First-principles data

| compound | symmetry | system | method | remark | result | experimental value |
|---|---|---|---|---|---|---|
| orthorhombic NiV5 | No. 65 | - | DFT (r2SCAN) | - | length of lattice vector a 4.234 Å; length of lattice vector b 12.07 Å; c lattice constant 2.979 Å; volumetric mass density 6.835 g cm⁻³; nearest-neighbor distance averaged over all atoms 2.494 Å; minimum nearest-neighbour distance 2.470 Å | - |
| trigonal CeLi2N2 | No. 164 | - | DFT (PBEsol) | - | length of lattice vector a 3.559 Å; c lattice constant 5.394 Å | a = 3.557, c = 5.496 Å |
| tetragonal Al4NiPtRu2 | No. 99 | ruthenium-site manganese (14-fold site), 1 in 8 | DFT (r2SCAN) | - | length of lattice vector a 3.020 Å; c lattice constant 11.59 Å; average of the 14 shortest interatomic distances from the doping site 2.780 Å; volume change per atom 0.295 % | - |
| tetragonal Mn2TbSi2 | No. 139 | - | DFT (PBEsol) | not the ground state | length of lattice vector a 3.844 Å; c lattice constant 10.17 Å | a = 3.93, c = 10.468 Å (ThCr2Si2 type, powder, X-ray diffraction) |
| TaAt4 | C2/m | Nb substituting for Ta, 12.5% Nb | HSE06+D3 | - | length of lattice vector a 13.83 Å; length of lattice vector b 7.855 Å; c lattice constant 9.674 Å; average of the 7 shortest interatomic distances from the doping site 2.932 Å; volume change per atom -0.671 % | - |
| Ta5TiC5Si | Cm | - | DFT (r2SCAN) | - | length of lattice vector a 10.43 Å; length of lattice vector b 3.101 Å; c lattice constant 10.20 Å; interaxial angle β in the conventional cell 111.1 degrees | - |
| orthorhombic Pd2B | No. 58 | palladium-site indium, 1 in 16 | DFT (r2SCAN) | - | length of lattice vector a 4.579 Å; length of lattice vector b 5.342 Å; c lattice constant 3.187 Å; average of the 3 shortest interatomic distances from the doping site 2.434 Å; volume change per atom 2.360 % | - |
| monoclinic Sn2Mg2GeO8 | No. 12 | tin-site antimony, 1 in 4 | DFT (r2SCAN) | - | length of lattice vector a 11.76 Å; length of lattice vector b 3.109 Å; c lattice constant 9.902 Å; average of the 6 shortest interatomic distances from the doping site 2.153 Å; volume change per atom 1.136 % | - |